We ran DFT-PBEsol on a (11-20)-oriented surface of WTaN2 in #156 (4.5 Å thick layer) and found that its mean nearest-neighbour distance is 1.994 Å, its film thickness t from the outermost nuclear positions is 3.292 Å and its closest atom–atom distance is 1.937 Å. When a (100)-oriented surface of theta-Al2O3 (17.2 Å thick layer) is calculated with PBE+D3, the EA is 2.50 eV. Experiment gives Al2O3 (phase not stated) an electron affinity of 1.35 eV. When the Zr_Sr defect in PbSrBa2O in #123 (16.7% Zr-doped, under +3.6% (001) epitaxial strain) is calculated with DFT-PBE, the cell parameter a is 5.704 Å, the c is 5.131 Å, the ⟨d⟩ from the doped site to its 2 NNs is 2.068 Å and the ΔV/V (per-atom volumes) is -0.490 %. When V substituting for Mo (next to 6 S) in Mo4S4SeTe3 in P3m1 (8.33% V) is calculated with PBE+D3(BJ) (remark: doubtful), the net magnetic moment of the simulation cell (spin only) is 0.141 Bohr magnetons and the maximum site-projected spin moment is 0.032 Bohr magnetons. We ran rev-vdW-DF2 on the neutral Ti_Mo defect (site 1 of 2) in Mo2TiWTe8 in #156 (36-atom cell, μi = μi(pure element)) and found that its energy of formation is -0.63 eV. When SnSi3 in #12 is calculated with DFT (r2SCAN), the G_VRH is 53.40 GPa, the Young's modulus E in the Hill approximation is 130.7 GPa, the Poisson's ratio (Voigt–Reuss–Hill average) is 0.223, the estimated Vickers hardness (empirical correlation) is 8.064 GPa, the longitudinal wave speed cL in a polycrystal is 6.435 km s⁻¹ and the speed of sound (shear waves, polycrystal) is 3.841 km s⁻¹. We ran PBE0@PBE on AgNa4Cl5 in #71 and found that its calculated lowest direct band-gap energy E_dir is 5.383 eV. We ran DFT-PBEsol on the neutral V_Si defect in ZnSiO3 in #155 (40-atom supercell) (remark: doubtful: the moment doesn't fit the electron count, so bands are partly filled on this k-mesh) and found that its net magnetic moment of the simulation cell (spin only) is 1.848 Bohr magnetons and its maximum site-projected spin moment is 0.218 Bohr magnetons. We ran DFT-PBEsol on B12Ge2C in Cm and found that its effective mass of electrons is 0.30 m0. We ran DFT (r2SCAN) on the neutral O_i defect in Hf2CO in #166 (28-atom supercell) and found that its max. displacement of host atoms is 0.452 Å. We ran DFT-PBEsol on a (100)-oriented surface of GaInAg2Se4 in #82 (12.0 Å thick layer) and found that its VBM depth below vacuum is 5.70 eV. We ran DFT (LDA) on a sheet of SnSSe in #156 (1-layer-thick film) and found that its cleavage energy is 0.19 J/m^2. When AlSb is calculated with DFT-PBEsol, the cell parameter a is 6.155 Å, the crystallographic density Dx is 4.236 g/cc, the mean nearest-neighbour distance is 2.665 Å and the closest atom–atom distance is 2.665 Å. In experiments on it, a = 6.1 Å (zinc blende) and the density is 4.26 g/cm³ (cubic, 298 K). We ran EAM (force field) on the (001) surface of WMo2 in Fmmm (20.0 Å film) and found that its E_surf is 2.06 J/m^2. We ran MACE-MPA-0 (machine-learned potential) on In3PAsSb in P3m1 and found that its compression modulus is 49 GPa. When a (11-20)-oriented surface of Cs2HF in #166 (6.6 Å thick layer) is calculated with PET-MAD-S 1.6 (machine-learned potential), the E_surf is 0.28 J/m^2. We ran DFT-PBEsol on the H_O defect in tetragonal ZrO2 (1-in-16 replacement) and found that its net magnetic moment of the simulation cell (spin only) is 0.999 Bohr magnetons and its maximum site-projected spin moment is 0.202 Bohr magnetons. When a sheet of BiSbSTe2 in #12 (2-layer stack) is calculated with PBE+D3(BJ), the calculated lowest direct band-gap energy E_dir is 0.576 eV. When a (110) film of InBi (about 10 Å thick, with P for the outermost Bi) is calculated with hybrid DFT (HSE06), the calculated lowest direct band-gap energy E_dir is 0.286 eV. We ran WC on a (001)-oriented surface of NaCl-type BaSe (6.6 Å thick layer) and found that its VBM depth below vacuum is 4.23 eV. When BaSe (cubic, Fm-3m) is measured, the ionisation energy is 4.7 eV (298 K, photoelectric threshold). We ran DFT (LDA) on the Y_Zr defect in ZrHfO4 in #115 (1-in-4 replacement) (remark: doubtful: it includes the strain energy of another functional's geometry) and found that its energy of substitution is 2.27 eV. We ran DFT-PBE on the (11-20) surface of ScInN2 in R-3m (4.9 Å film) and found that its mean nearest-neighbour distance is 2.204 Å, its film thickness t from the outermost nuclear positions is 3.353 Å and its closest atom–atom distance is 2.096 Å. We ran DFT-PBEsol on the Zn_Al defect in AlOs2Ta in #225 (1-in-8 replacement) (remark: doubtful: the average over energy may be far from the value at the Fermi level itself, and can even change the other way) and found that its density of electronic states g(E) within roughly 0.4 eV on either side of the Fermi level is 0.150 states/eV per atom. We ran DFT (r2SCAN) on Al4PAs3 in #6 and found that its cell volume per atom is 22.3 A^3/atom.